compound  symmetry  system  method  remark  result
PbCd3Se3S  Cm, monoclinic  -  r2SCAN  -  incompressibility 34 GPa
La6NiSn2 (111) surface  Fm-3m, cubic  5.9 Å thick film  SG4  -  DOS within ~0.2 eV of EF 1.518 states/eV per atom
Pd3Zn2O8 (100) surface  C2/m, monoclinic  9.4 Å thick film  HISS  -  computed energy gap 3.90 eV
La2SeSTe4  Pm, monoclinic  -  optB88-vdW  -  DOS within ~0.4 eV of EF 0.200 states/eV per atom
HfRh2Al5  I4/mmm, tetragonal  -  PET-MAD-S 1.6 (machine-learned potential)  -  average volume per atom 15.3 A^3/atom
Pd3Ag2Sn (001) surface  P2/m, monoclinic  20.8 Å thick film  PBEsol  -  DOS within ~0.2 eV of EF 0.336 states/eV per atom
FeTa2S6  C2/m  sheet, 1 layer  r2SCAN  doubtful  work function 5.50 eV
molybdenum dioxide (MoO2)  -  (111) film, thickness ≈ 8 Å, S substituted for the outermost O  HSEsol  doubtful: the run may have ended in a false, metastable or unconverged electronic or spin state  magnetization M 0.22 Bohr magnetons per atom
Co7NiSiGe3  Pm  Ga substituting for Ge (site 3 of 3), 1 in 6  PBEsol  -  a-axis lattice constant 4.910 angstrom; b 3.749 angstrom; c 7.116 angstrom; mean distance between the dopant and its 10 nearest neighbours 2.443 angstrom; volume change per atom -0.007 %
YWN2  Pnma, orthorhombic  phosphorus atom occupying a nitrogen lattice site (P_N) (next to 3 W and 3 Y), 1/16 substitution  r2SCAN  -  substitutional energy 2.72 eV
SnGe3Si  Cm, monoclinic  phosphorus atom occupying a germanium lattice site (P_Ge) (site 1 of 6), 1/18 substitution  HSE06  doubtful: it includes the strain energy of another functional's geometry  substitutional energy 0.69 eV
Ti2NbPd8 (100) surface  C2/m, monoclinic  13.2 Å thick film  HSE06  -  DOS within ~0.2 eV of EF 0.481 states/eV per atom
Sr2Au3Ag (010) surface  Cm, monoclinic  4.7 Å thick film  PBEsol  -  work function 3.78 eV
SnGe5Se3Te3  Cm, monoclinic  neutral missing germanium atom (v_Ge) (site 1 of 5), 36-atom supercell, elemental reference states  rSCAN  doubtful: it includes the strain energy of another functional's geometry  ΔEf 0.53 eV
Ta4MoCr  P4/mmm, tetragonal  neutral tantalum-on-molybdenum antisite defect (Ta_Mo), 24-atom host supercell  HSE12s  -  DOS within ~0.4 eV of EF 0.887 states/eV per atom
SrPd4Si4 (101) surface  I4/m, tetragonal  8.0 Å thick film  HSE06  -  DOS within ~0.2 eV of EF 0.264 states/eV per atom